HSE03+SOC predicts that a (110)-oriented tetragonal Ca1 La2 Mg1 surface (P4/mmm) (film 5.7 angstroms in thickness) has a WF of 3.06 eV.
r²SCAN-L gives the (110) surface of Ru2ZnAl3 (P4/mmm) (8.8 Å film) a WF of 4.54 eV.
DFT-PBEsol gives a (100)-oriented monoclinic Co1 Pt2 Rh6 surface (C2/m) (film 16.2 angstroms in thickness) a WF of 4.91 eV.
DFT-PBEsol predicts that a (11-20) film of MgHfAs2 (about 8 Å thick (on the ordered crystal's own axes), with Bi for the outermost As) has a WF of 4.24 eV.
WC predicts that the (10-11) surface of Ba2Au3 (R-3m) (12.2 Å film) has a WF of 1.97 eV.
BEEF-vdW predicts that a (11-20)-oriented rhombohedral Ag3 Al3 Cu2 surface (R3m) (film 4.2 angstroms in thickness) has a WF of 4.50 eV.
DFT-HSE06 predicts that the (100) surface of Pt7Ag5 (P2/m) (17.8 Å film) has a WF of 5.17 eV.
HSE12s gives a (100)-oriented tetragonal Al1 Si1 Sr1 Zn2 surface (I4mm) (film 6.4 angstroms in thickness) a WF of 3.64 eV.
DFT-HSE06 gives the (10-10) surface of La3Rh2AgIn3 (P-62m) (6.5 Å film) a WF of 2.71 eV.
DFT-PBEsol predicts that a (100)-oriented tetragonal Co8 Sn1 surface (I4/mmm) (film 11.3 angstroms in thickness) has a WF of 4.42 eV.
DFT-r2SCAN gives a (110)-oriented tetragonal Al5 Co2 Cu1 Ru2 surface (P4/mmm) (film 8.4 angstroms in thickness) a WF of 4.85 eV.
r²SCAN+rVV10 predicts that a (100)-oriented orthorhombic As1 S2 Y3 surface (Immm) (film 3.9 angstroms in thickness) has a WF of 2.73 eV.
HSEsol+SOC predicts that a (10-10)-oriented hexagonal Au2 Nb1 surface (P6/mmm) (film 16.0 angstroms in thickness) (remark: doubtful) has a WF of 5.41 eV.
DFT-PBEsol predicts that the (100) surface of Y2GaSi2 (Immm) (6.0 Å film) has a WF of 3.54 eV.
DFT-r2SCAN predicts that a (110) film of NbCu2 (about 10 Å thick ({100} on the underlying cubic axes), with Ru for the outermost Cu) has a WF of 4.77 eV.
r²SCAN+rVV10 predicts that a (110)-oriented tetragonal Al1 Fe2 surface (I41/amd) (film 7.6 angstroms in thickness) has a WF of 4.07 eV.